Compound  Symmetry  System  Theory  Remark  Result
trigonal CoAl2F9  P-3m1, No. 164  neutral aluminum vacancy, 36-atom supercell  r2SCAN meta-GGA  -  DOS within ~0.4 eV of EF 0.276 states/eV per atom; spin polarisation in the vicinity of the Fermi level -88.86 %; total magnetization of the cell 15 μB; max. atomic spin moment ms 3.342 μB
rhombohedral CdNiC2O6  R-3, No. 148  cobalt on the nickel site, 1 out of 7  GAM  -  total magnetization of the cell 15 μB; max. atomic spin moment ms 2.642 μB
theta-Al2Cu(101) surface  -  5.6 Å thin film  DFT-LDA  doubtful: it includes the strain energy of another functional's geometry  γ_surf 1.4 J m-2
ZnMoO4  C2/m  N substituting for O (site 3 of 5), 1 in 16  HSE06 hybrid DFT  -  substitutional energy 4.7 eV
orthorhombic Ga3Al5P8  Amm2, No. 38  neutral phosphorus vacancy (site 6 of 6), 32-atom supercell  DD-r2SCANH  doubtful  computed maximum bandgap in the neighbourhood of the Fermi energy 1.111 eV; total magnetization of the cell 1 μB
tetragonal Ba3Ir4In4  I-42m, No. 121  neutral iridium-on-indium antisite defect, 33-atom supercell  r2SCAN meta-GGA  -  DOS within ~0.4 eV of EF 0.634 states/eV per atom
rhombohedral Ag3Zn2Al6  R-3m, No. 166  tin on the zinc site, 1 out of 8  AM05  -  DOS within ~0.4 eV of EF 0.334 states/eV per atom
orthorhombic vanadium(II) selenide  Pnma, No. 62  -  MS-B86bl  -  reflectance R at λ = 589 nm 46.82 %; refractive index at a wavelength of 589 nm 3.357; 589 nm extinction coefficient 2.503; refractive index at a wavelength of 193 nm 1.753; 193 nm extinction coefficient 2.330
Tl4InBr5  I4/m  (100) surface, 5.2 Å film  GW (G₀W₀@r2SCAN)  -  computed lowest direct band-gap energy E_dir 4.949 eV
tetragonal platinum(110) surface  I4/mmm, No. 139  11.9 Å thin film  OFR2  -  DOS within ~0.2 eV of EF 1.197 states/eV per atom
cubic MgS2(001) surface  Pa-3, No. 205  12.1 Å thin film  GGA-PBEsol  -  ionisation energy 5.6 eV
Cs5Hg19  I4/m  -  PET-OMat-S (machine-learned potential)  -  ΔHf -0.2 eV atom⁻¹
monoclinic La3IrPt  C2/m, No. 12  -  optB88-vdW  -  computed bandgap 0.0 eV
cubic CuCdBi  F-43m, No. 216  -  GGA-PBEsol  -  DOS within ~0.4 eV of EF 0.341 states/eV per atom
Sc3Ru3BP2  P-62m  (10-10) surface, 5.6 Å film  HSE12s  -  computed bandgap 0.0 eV
MgAl2O4 spinel  Fd-3m  Er substituting for Mg, 1 in 8  PBEsol+U  doubtful  total magnetization of the cell 2.51 μB; max. atomic spin moment ms 2.525 μB
RbBeCl3  C2/m  K substituting for Rb, 1 in 6  HSE06 hybrid DFT  -  computed maximum bandgap in the neighbourhood of the Fermi energy 6.869 eV; computed E_LUMO − E_HOMO 6.869 eV
6R-tantalum(IV) sulfide  R3m, No. 160  -  SCAN+rVV10  -  DOS within ~0.4 eV of EF 0.517 states/eV per atom
tetragonal BaBi4O6Cl2  I4/mmm, No. 139  sulfur on the chlorine site, 1 out of 4  r2SCAN+D3(BJ)  -  DOS within ~0.4 eV of EF 0.333 states/eV per atom
Ca2Rh2In7Sn  Cm  far pair  optB88-vdW  doubtful: it includes the strain energy of another functional's geometry  pair binding energy (negative = bound) 0.035 eV
hexagonal Y3MnAl3Ge2  P-62m, No. 189  neutral aluminum vacancy, 27-atom supercell  r2SCAN meta-GGA  not the ground state  DOS within ~0.4 eV of EF 0.433 states/eV per atom; spin polarisation in the vicinity of the Fermi level -27.70 %; total magnetization of the cell 8.29 μB; max. atomic spin moment ms 3.492 μB
monoclinic CsKIn2I4  P2/m, No. 10  -  optB86b-vdW  -  computed maximum bandgap in the neighbourhood of the Fermi energy 2.278 eV; computed E_LUMO − E_HOMO 2.278 eV
tetragonal Sr2CoPdN  P4/mmm, No. 123  -  HSE06 hybrid DFT  -  DOS within ~0.4 eV of EF 0.309 states/eV per atom
trigonal dipalladium silicide  P31m, No. 157  aluminum on the palladium site (4-fold site), 1 out of 18  r2SCAN meta-GGA  -  a-axis length 6.584 Å; c lattice constant 3.423 Å; doped-site bond distance d_avg, averaged over the 4 nearest neighbours 2.602 Å; change in cell volume per atom 0.696 %
tetragonal Zr4FeGa(110) surface  P4/mcc, No. 124  9.1 Å thin film  r2SCAN+rVV10  -  DOS within ~0.2 eV of EF 0.824 states/eV per atom
Pd13Tl9  P-3m1  neutral Tl vacancy (site 2 of 3), 44-atom cell  r2SCAN meta-GGA  -  average nearest-neighbor outward relaxation at the defect site -0.056 Å; largest displacement of a host atom 0.233 Å
monoclinic HfNb2TiO8  C2, No. 5  neutral niobium vacancy, 36-atom supercell  GGA-PBEsol  doubtful  total magnetization of the cell 0.000 μB
monoclinic K5H3F2(110) surface  C2/m, No. 12  14.6 Å thin film  SevenNet-0+D3(BJ) (machine-learned potential)  -  γ_surf 0.5 J m-2
orthorhombic BaYNO(100) surface  Pca21, No. 29  3.6 Å thin film  r2SCAN meta-GGA  -  ionisation energy 2.5 eV
tetragonal CaIrCoSi2  I-4m2, No. 119  -  PET-OMat-S (machine-learned potential)  -  elastic stiffness constant C44 81.27 GPa; Poisson's ratio (Hill) 0.236; vL (polycrystal) 5.716 km s⁻¹; polycrystalline transverse sound velocity 3.361 km s⁻¹; Debye temperature from elastic constants 439.5 K
rhombohedral TiTa3RuCo7  R3m, No. 160  -  r2SCAN meta-GGA  -  DOS within ~0.4 eV of EF 1.016 states/eV per atom; spin polarisation in the vicinity of the Fermi level -6.22 %; max. atomic spin moment ms 1.584 μB
orthorhombic TiHfCN  Pmm2, No. 25  tin on the titanium site (next to 2 C and 4 N), 1 out of 8  HSE06 hybrid DFT  -  substitutional energy 6.0 eV